Simulation summary

Cr1 Fe2 Rh3 [Cmmm, No. 65] by DFT (r2SCAN) -> Cr 3d PDOS per atom integrated over occupied states 4.9, centre of gravity of the occupied Cr 3d states with respect to the Fermi energy -1.95 eV, Fe 3d PDOS per atom integrated over occupied states 6.4, centre of gravity of the occupied Fe 3d states with respect to the Fermi energy -3.95 eV, Rh 4d PDOS per atom integrated over occupied states 8.4, centre of gravity of the occupied Rh 4d states with respect to the Fermi energy -3.07 eV
V4SnC2As [P-6m2] by DFT (r2SCAN) -> C 2p PDOS per atom integrated over occupied states 3.3, centre of gravity of the occupied C 2p states with respect to the Fermi energy -4.53 eV, As 4s PDOS per atom integrated over occupied states 1.6, centre of gravity of the occupied As 4s states with respect to the Fermi energy -12.04 eV, As 4p PDOS per atom integrated over occupied states 3.6, centre of gravity of the occupied As 4p states with respect to the Fermi energy -4.30 eV
TaVO4 [Cmmm] by r2SCAN+U -> Ta 5d PDOS per atom integrated over occupied states 2.3, centroid of the occupied Ta 5d PDOS (E_VBM = 0) -5.87 eV, V 3d PDOS per atom integrated over occupied states 3.0, centroid of the occupied V 3d PDOS (E_VBM = 0) -2.38 eV, O 2p PDOS per atom integrated over occupied states 4.9, centroid of the occupied O 2p PDOS (E_VBM = 0) -4.47 eV
Au1 Ba7 O2 Sb2 [I4/mmm, No. 139] by r2SCAN+rVV10 -> Ba 5p PDOS per atom integrated over occupied states 5.9, centre of gravity of the occupied Ba 5p states with respect to the Fermi energy -14.39 eV, Au 5d PDOS per atom integrated over occupied states 9.8, centre of gravity of the occupied Au 5d states with respect to the Fermi energy -4.00 eV, Sb 5s PDOS per atom integrated over occupied states 1.8, centre of gravity of the occupied Sb 5s states with respect to the Fermi energy -8.86 eV
Cu1 Ru2 Zn1 [P4mm, No. 99] by DFT (r2SCAN) -> Ru 4d PDOS per atom integrated over occupied states 7.3, centre of gravity of the occupied Ru 4d states with respect to the Fermi energy -2.90 eV, Cu 3d PDOS per atom integrated over occupied states 9.8, centre of gravity of the occupied Cu 3d states with respect to the Fermi energy -2.92 eV, Zn 3d PDOS per atom integrated over occupied states 10, centre of gravity of the occupied Zn 3d states with respect to the Fermi energy -7.37 eV
Rh1 Sb4 Sn1 Zr10 [I422, No. 97] by DFT (r2SCAN) -> Sn 5p PDOS per atom integrated over occupied states 3.0, centre of gravity of the occupied Sn 5p states with respect to the Fermi energy -3.07 eV, Sb 5s PDOS per atom integrated over occupied states 1.5, centre of gravity of the occupied Sb 5s states with respect to the Fermi energy -10.21 eV, Sb 5p PDOS per atom integrated over occupied states 3.6, centre of gravity of the occupied Sb 5p states with respect to the Fermi energy -3.61 eV
Al2 Fe3 Si1 [P-3m1, No. 164] by DFT (r2SCAN) -> Fe 3d PDOS per atom integrated over occupied states 7.1, centre of gravity of the occupied Fe 3d states with respect to the Fermi energy -1.76 eV, Al 3p PDOS per atom integrated over occupied states 2.3, centre of gravity of the occupied Al 3p states with respect to the Fermi energy -4.42 eV, Si 3p PDOS per atom integrated over occupied states 2.9, centre of gravity of the occupied Si 3p states with respect to the Fermi energy -4.74 eV
Br11 Ir1 La6 [C2/m, No. 12] by r2SCAN+rVV10 -> Br 4p PDOS per atom integrated over occupied states 5.3, centroid of the occupied Br 4p PDOS (E_VBM = 0) -4.79 eV